First-principles data

* calcium iron arsenide (CaFe<sub>2</sub>As<sub>2</sub>) in I4/mmm, double counting: fixed, bands: r2scan, kelvin: 600: r²SCAN+DMFT at 600 K with a fixed double counting, paramagnetic, with an assumed rate for phonons ρ<sub>DMFT</sub>(600 K) 223 micro-ohm cm
* InGaTe3Se2 in Cm: DFT-r2SCAN shear elastic modulus 10 GPa, modulus of elasticity 24 GPa
* theta-tantalum(III) nitride: DFT-r2SCAN crystal density 15.03 g/cc, formation energy with respect to competing phases 20 meV/atom, cohesive energy 7.67 eV/atom, density of states at the Fermi energy 0.03 per eV per atom; vs experiment: TaN (hexagonal, P-62m): cohesive energy 7.8 eV per atom (atomization enthalpy at 298 K, thermochemical cycle); TaN (phase not stated): density 13800 kg/m³
* B1 F3 K1 O1 in P-1: r²SCAN+rVV10 volume 14 Å³/atom
* Al2 O4 Pt5 (01-12) surface in P3m1: DFT-r2SCAN specific surface energy 1.5 J/m²
* Bi1 Hf3 in I-4, gap: HSE06, wavelength: 193, period: 100, width: 30, height: 150: r²SCAN, with independent particles n (film, λ = 193 nm) 1.86, optical constant k of the film at 193 nm 2.36
* Ba2 Ca1 Hf3 K1 O12 Ta1 in P1, temperature: 300: DFT-r2SCAN r2SCAN Boltzmann-transport lattice thermal conductivity κ<sub>l</sub> along the best-conducting direction at room temperature 2.03 W/m·K, average lattice thermal conductivity κ<sub>L</sub> at room temperature without isotope scattering (Boltzmann transport equation, r2SCAN) 1.91 W/m·K, four-phonon scattering fraction for heat-carrying modes at room temperature from the Boltzmann transport equation with r2SCAN 22.9 %, phonon mean free path at which the normalized cumulative κ<sub>L</sub> reaches 0.5 (BTE with r2SCAN, T = 300 K) 1.5 nm, κ<sub>lat</sub> along the a axis at room temperature from the phonon Boltzmann equation in r2SCAN 1.77 W/m·K, b-axis lattice thermal conductivity at room temperature from the Boltzmann transport equation with r2SCAN 1.95 W/m·K
* Co1 Fe1 Ga1 in P-3m1: DFT-r2SCAN maximum local magnetic moment 2.96 μ_B, saturation magnetisation μ_0M_s 1.27 T, abs(P(E<sub>F</sub>)) 21 %, energy of the lowest non-ferromagnetic order relative to the ferromagnetic state 51 meV per magnetic atom
* Ga3 H1 N3 Na1 in P3m1: DFT-HSE06 volume 12 Å³/atom
* Cs1 Ga1 Te2 in C2/c: r²SCAN+rVV10, under hydrostatic pressure hydrostatic bulk modulus 13 GPa
* Mn1 O6 Ti2 in Pnnm: DFT-r2SCAN formation energy -2.9 eV/atom
* Cl2 Dy2 P1 in P-3m1: DFT-r2SCAN difference in %R between polarizations (λ = 633 nm) 26 points, imaginary part of the interband dielectric function averaged over 800–2500 nm 0.0, average C<sub>abs</sub>/V of a small sphere in water (λ = 700–1350 nm) 27.0 μm² per μm³, average C<sub>abs</sub>/V of a small sphere in water (λ = 400–700 nm) 10.6 μm² per μm³
* Li8ZrW6N12 in C2/m: DFT-r2SCAN crystal density 9.44 g/cc, formation energy with respect to competing phases 34 meV/atom, cohesive energy 5.50 eV/atom, density of states at the Fermi energy 0.02 per eV per atom
* BaGeSi in P21/m: Boltzmann equation in r²SCAN relative coherence contribution to the lattice thermal conductivity at room temperature (BTE, r2SCAN) 9.41 %, r2SCAN Boltzmann-transport lattice thermal conductivity anisotropy (highest/lowest direction) at room temperature 1.25, lowest principal lattice thermal conductivity at room temperature from the phonon Boltzmann equation with r2SCAN force constants 1.02 W/m·K, average phonon linewidth-to-frequency ratio at room temperature from the Boltzmann transport equation with r2SCAN 2.25 %, directionally averaged lattice contribution to the thermal conductivity at room temperature (DFT, r2SCAN) 1.13 W/m·K
* TlPb4LaSe6 in I41/amd, (100) surface: r²SCAN+rVV10 specific surface energy 0.3 J/m²
* ordered ScCd<sub>0.5</sub>Zn<sub>0.5</sub> in Fm-3m: DFT-r2SCAN formation energy -0.3 eV/atom